| Formula | Space group | Functional | Remark | B/G | Longitudinal elastic wave velocity (vl) [km/s] | Sound velocity vT (shear mode) [km/s] | Average sound velocity [km/s] | Debye temperature [K] | Theoretical minimum κL [W/(m·K)] |
|---|---|---|---|---|---|---|---|---|---|
| Hf2CoCu3Al2 | P3m1 | r²SCAN | metallic, and in good metals electrons carry most of the heat | 1.76 | 5.23 | 2.98 | 3.31 | 401 | 1.0 |
| MnPdTeO6 | P-31c | r2SCAN+U | - | 2.06 | 5.93 | 3.22 | 3.59 | 472 | 1.3 |
| Ti2Te3Se | P-3m1 | r2SCAN+rVV10 | metallic, and in good metals electrons carry most of the heat | 1.50 | 3.08 | 1.83 | 2.03 | 203 | 0.43 |
| SnSiF6 | Fm-3m | r²SCAN | - | 4.01 | 5.07 | 2.19 | 2.48 | 286 | 0.79 |